Computed values

compound  space group  case  method  result
Ac2MgSiN4  P3121  -  r²SCAN  heat of formation -1.4 eV/atom
Fe3Ge4As3  Im-3m  -  r²SCAN  density 7.86 g/cm3; E_hull (compound itself excluded from the hull) 162 meV per atom; cohesive energy Ec 3.72 eV/atom
Cs2MgSnSe2S2  P-421m  (110) face  r²SCAN+rVV10  surface energy per unit area 0.2 J/m²
CaGaGeN3  Cc  -  HSE06  calculated minimum direct band gap 3.87 eV; calculated Eg^SOC 3.86 eV; density 4.81 g/cm3; E_hull (compound itself excluded from the hull) 1 meV per atom